Q: What does DD-r²SCAN give for a Clᵢ center in diamond cubic silicon in No. 227 (spin state with total moment 0 μB for defect charge +1 and 1 μB for defect charge 0) (remark: such values missed their lab check)?
A: The vertical electron photoionization energy of the defect in charge state 0 is 0.23 eV and the vertical photoluminescence energy for hole capture at charge 0 is 0.92 eV.

Q: What does PBEsol on HSE06 geometries give for Cu on Si's site in Si2N2O in Cmc21 (charge 0, spin 3/2, about C1 symmetry, nucleus: N with 2 Si at 1.68 to 1.69 Å and 1 Cu at 1.87 Å, 1.87 Å from the atom with the most spin)?
A: The a_iso(¹⁴N) is 7.61 MHz, the ¹⁴N anisotropic hyperfine constant b (A∥ = a + 2b) is 3.48 MHz, the C_Q(¹⁴N) is -1.64 MHz and the spin-up minus spin-down electron count in the atom's Voronoi cell is 0.315 electrons.

Task: estimate the r2SCAN result for an O atom (bonded to 1 Ga and 3 Zn; to 1 Ga and 2 Zn without the defect; 2.20 Å from the defect) at an O vacancy (charge +2; the missing O was bonded to 2 In and 2 Zn; nearest metals Zn at 2.0 Å, In at 2.2 Å, In at 2.5 Å, Zn at 2.6 Å and Ga at 3.1 Å) in non-crystalline InGaZnO₄ (remark: not checked against measurements; a learned potential made the glass; includes a lasting rearrangement of the glass; without the cell's charged background, about 0.2 eV higher per unit of positive charge; with the core hole its sign may differ).
Answer: O 1s binding energy shift without final-state effects, relative to the O average in the defect-free film 0.61 eV and initial-state oxygen 1s core-electron binding energy minus that of the same atom without the defect 0.88 eV

Task: estimate the HISS result for a regular Si-Si bond with added NH near the interface of nitrided SiO2 on Si(001) (1.2 angstroms inside the silicon from interface 1) (remark: one site in one model; a lower structure may be missing; not checked against measurements).
Answer: E_B vs. free NH radical, positive if bound, constant charge 0 5.06 eV, binding energy (positive if bound) relative to a free NH radical (Fermi level at the VBM of Si) 5.06 eV, binding energy (positive if bound) relative to a free NH radical (Fermi level at mid-gap of Si) 5.06 eV and binding energy (positive if bound) relative to a free NH radical (Fermi level at the CBM of Si) 5.06 eV

Q: What does r2SCAN give for the Σ83 (119)[1-10] symmetric tilt grain boundary in fluorite CoSi2 (remark: not checked against measurements; may include another fault beside the boundary; a lower structure may exist)?
A: The separation work with plain, relaxed crystal surfaces as the final state is 3.93 J/m2.

Task: estimate the ωB97M-V//ωB97X-D3(BJ) result for the gas-phase dissociation ZnEt(NHtBu)⁻ → Zn(NHtBu) + C2H5⁻ (remark: not checked against measurements; the ion is at best metastable).
Answer: fragmentation energy at 0 K 2.92 eV

Q: What does B3LYP-D4/C-PCM give for the third transition state in the aqueous cleavage of the Si-Si bond of SiH(GeH3)(SiH3)-SiH3 (a cluster model of SiGe) by F⁻ (3 further explicit waters, etchant at 1 mol/L, associative path; at this point: Si-O forms and H transfer)?
A: The interatomic distance r(Si-Si) for the bond to the departing group is 4.571 angstrom, the magnitude of the imaginary wavenumber is 859 1/cm, the forming Si–O bond distance is 2.154 angstrom and the entering group–reaction centre–leaving group angle is 36 °.

Q: What does transition-state theory on rev-vdW-DF2//r²SCAN+rVV10 give for the reaction [C4H7O]* + Hf(OtBu)4 → OtBu* + [C4H7O]Hf(OtBu)3* (Hf(OtBu)4 = tetrakis(tert-butoxo)hafnium) at a full inhibitor layer of butanal (bound by butanal → C4H7O* + ½ H2; 4.0 per nm²) on clean W(110) surface (in-plane cell area 1.48 nm², pressure of the gas 10 Pa) (remark: not checked against measurements; from a constrained structure, not a true saddle; with estimated vibrations)?
A: The log10 of the first-order rate constant for reaction of the adsorbed species, in s⁻¹, at 250 °C is -36.5.